PBEsol gives C replacing N (4-fold site) in magnesium silicon nitride (MgSiN₂) (space group R3m) (doped with 12.5% carbon) a total spin moment ms of the cell of 1 μB and a maximum atom-resolved spin moment of 0.346 μB.
PBEsol predicts that S substituting for Br (site 1 of 2) in Li2BrCl (space group Imma) (1 in 8) has a total spin moment ms of the cell of 1 μB and a maximum atom-resolved spin moment of 0.384 μB.
r2SCAN predicts that W replacing Ta (site 2 of 2) in LiNaO₆Ta₂ (space group R3) (substitution level 1/8) (remark: doubtful) has a total spin moment ms of the cell of 0.333 μB and a maximum atom-resolved spin moment of 0.216 μB.
PBE gives C replacing N (next to 3 Si) in Hf₃N₈Si₃ (space group R3) (substitution level 1/16) a total spin moment ms of the cell of 0.999 μB and a maximum atom-resolved spin moment of 0.364 μB.
PBE predicts that neutral Ga on the As site (site 2 of 6) in Al₂As₆GaIn₃ (space group P3m1) (36 atoms/cell) (remark: doubtful: the moment doesn't fit the electron count, so bands are partly filled on this k-mesh) has a total spin moment ms of the cell of 0.662 μB and a maximum atom-resolved spin moment of 0.191 μB.
PBE predicts that Mg substituting for In (4-fold site) in In2S3 (space group Cc) (25% Mg) has a total spin moment ms of the cell of 1 μB and a maximum atom-resolved spin moment of 0.362 μB.
PBEsol gives N replacing O (6-fold site) in O₆Sr₂TiZr (space group I4/m) (substitution level 1/24) a total spin moment ms of the cell of 1 μB and a maximum atom-resolved spin moment of 0.450 μB.
r2SCAN+D3(BJ) gives Ga replacing Sn in S₂Se₂SnZr (space group P3m1) (substitution level 1/4) (remark: doubtful) a total spin moment ms of the cell of 0.068 μB and a maximum atom-resolved spin moment of 0.012 μB.
PBEsol predicts that a neutral As vacancy (site 3 of 3) in In2Ga3As3Sb2 (space group Cm) (30-atom cell) (remark: doubtful: the moment doesn't fit the electron count, so bands are partly filled on this k-mesh) has a total spin moment ms of the cell of 0.562 μB and a maximum atom-resolved spin moment of 0.045 μB.
LDA predicts that the neutral P vacancy (site 3 of 5) in AsGa₆P₅ (space group P3m1) (36 atoms/cell) (remark: doubtful) has a total spin moment ms of the cell of 0.434 μB and a maximum atom-resolved spin moment of 0.086 μB.
LDA gives the neutral N vacancy (site 1 of 8) in Ge₂N₈Si₃Sn (space group Pm) (28 atoms/cell) (remark: doubtful: the moment doesn't fit the electron count, so bands are partly filled on this k-mesh) a total spin moment ms of the cell of 0.875 μB and a maximum atom-resolved spin moment of 0.484 μB.
SCAN predicts that B substituting for C in otavite (CdCO3) (space group R-3c) (25% B) has a total spin moment ms of the cell of 1 μB and a maximum atom-resolved spin moment of 0.222 μB.
PBEsol predicts that the neutral Si vacancy in MgO₄SiZn (space group Imma) (28 atoms/cell) has a total spin moment ms of the cell of 3.994 μB and a maximum atom-resolved spin moment of 0.374 μB.
WC gives Cl replacing S in a sheet of molybdenum disulfide (MoS₂) (doped with 12.5% chlorine) (remark: doubtful) a total spin moment ms of the cell of 0.393 μB and a maximum atom-resolved spin moment of 0.100 μB.
PBEsol gives the neutral P vacancy (site 4 of 5) in AlGa₂In₂P₅ (space group Cm) (30 atoms/cell) (remark: doubtful: the moment doesn't fit the electron count, so bands are partly filled on this k-mesh) a total spin moment ms of the cell of 0.618 μB and a maximum atom-resolved spin moment of 0.047 μB.
PBE gives the neutral Ge vacancy (site 2 of 2) in GeN₄Si₂ (space group Pm) (28 atoms/cell) a total spin moment ms of the cell of 4 μB.
r2SCAN predicts that a neutral native W interstitial in tungsten trioxide (WO₃) (space group P4/nmm) (32 atoms/cell) (remark: doubtful: the moment doesn't fit the electron count, so bands are partly filled on this k-mesh) has a total spin moment ms of the cell of 3.185 μB and a maximum atom-resolved spin moment of 2.168 μB.
TASK gives In replacing Sn in GeSe₈Sn₂Ti (space group P4̄) (substitution level 1/4) a total spin moment ms of the cell of 0.997 μB and a maximum atom-resolved spin moment of 0.076 μB.
PBE gives the neutral Al vacancy in AlGaIn₂O₆ (space group R3) (40 atoms/cell) a total spin moment ms of the cell of 3 μB and a maximum atom-resolved spin moment of 0.352 μB.
PBE+D3(BJ) gives Cl replacing Se (site 3 of 4) in Hf₃Se₈Zr (space group P3̄m1) (substitution level 1/24) (remark: doubtful) a total spin moment ms of the cell of 0.433 μB and a maximum atom-resolved spin moment of 0.080 μB.
HSE06 predicts that the neutral Si vacancy (site 3 of 5) in GeN₈Si₅ (space group Pm) (28 atoms/cell) (remark: doubtful) has a total spin moment ms of the cell of 4 μB and a maximum atom-resolved spin moment of 0.679 μB.
r2SCAN+D3(BJ) predicts that Bi replacing Ge in C₂GeSi (space group P6̄m2) (substitution level 1/9) has a total spin moment ms of the cell of 1 μB and a maximum atom-resolved spin moment of 0.106 μB.
PBE predicts that B replacing C in C₄Si₃Sn (space group P4̄3m) (substitution level 1/16) (remark: doubtful) has a total spin moment ms of the cell of 0.481 μB and a maximum atom-resolved spin moment of 0.092 μB.
PBEsol predicts that B replacing C in CO₆Si₂ (space group C2) (substitution level 1/6) has a total spin moment ms of the cell of 1 μB and a maximum atom-resolved spin moment of 0.143 μB.
PBE predicts that the neutral Ti vacancy in AgAuTi₆ (space group Fm3̄m) (32 atoms/cell) (remark: doubtful) has a total spin moment ms of the cell of 7.628 μB.
HSE06 gives Hf replacing Sc in scandium oxysulfide (Sc₂O₂S) (space group P6₃/mmc) (substitution level 1/12) (remark: doubtful) a total spin moment ms of the cell of 0.000 μB and a maximum atom-resolved spin moment of 0.000 μB.
PBEsol gives Si substituting for N (site 3 of 5) in Y2Sc2InN5 (space group R3m) (1 in 15) (remark: doubtful: the moment doesn't fit the electron count, so bands are partly filled on this k-mesh) a total spin moment ms of the cell of 0.679 μB and a maximum atom-resolved spin moment of 0.159 μB.
PBEsol predicts that Pb replacing Li (3-fold site) in octalithium stannate (Li₈SnO₆) (space group R3̄) (doped with 6.25% lead) has a total spin moment ms of the cell of 1 μB and a maximum atom-resolved spin moment of 0.117 μB.
r2SCAN+rVV10 gives the neutral Zn vacancy in zinc silicate-II (28 atoms/cell) a total spin moment ms of the cell of 2 μB and a maximum atom-resolved spin moment of 0.200 μB.
rVV10 predicts that a neutral native B interstitial in boron nitride (BN) (space group P6̄m2) (48 atoms/cell) has a total spin moment ms of the cell of 1 μB and a maximum atom-resolved spin moment of 0.158 μB.
PBEsol predicts that N replacing O (site 2 of 2) in Co₂O₅Sr₂ (space group P4/mmm) (doped with 20% nitrogen) has a total spin moment ms of the cell of 4.22 μB and a maximum atom-resolved spin moment of 1.856 μB.
PBE gives the neutral Cl vacancy in anhydrite-type ClNaO₄ (36 atoms/cell) a total spin moment ms of the cell of 3 μB and a maximum atom-resolved spin moment of 0.502 μB.